Crystal & Case & Functional & Silicon–oxygen distance for the bond that the reaction forms [Å] & Mayer bond index of the Si-O bond that the reaction creates \\
\hline
transition state of the gas-phase ligand exchange Ir(hfac)(CO)2 + Si2H6 → IrH(CO)2 + CF3C(O)CHC(CF3)OSiH2SiH3 & singlet path, step 1 of 2; hfac: hexafluoroacetylacetonate & ωB97X-D3(BJ) & 3.20 & 0.00 \\